Simulation summary

transition-state theory on ωB97M-V//r2SCAN+rVV10 predicts that the reaction O-H* + Hf(NMe2)4 → O-Hf(NMe2)3* + HNMe2 (Hf(NMe2)4 = tetrakis(dimethylamido)hafnium) at a full inhibitor layer of 1,2,4-triazole (bound by triazole + OH* → C2H2N3* + H2O; 3.4 per nm²), less one molecule per cell, on amorphous SiO₂ with 4.1 OH/nm² (supercell area 1.45 nm², p_gas = 10 Pa) (remark: not checked against measurements; from a constrained structure, not a true saddle; one patch of a glass that a learned potential made; the slab has a lower form; with estimated vibrations) has a log10 of the site-normalized net reaction rate in s⁻¹ at 150 °C, with competing channels neglected of 4.1, a log10 of the site-normalized net reaction rate in s⁻¹ at 250 °C, with competing channels neglected of 4.1 and a log10 of the site-normalized net reaction rate in s⁻¹ at 350 °C, with competing channels neglected of 4.0.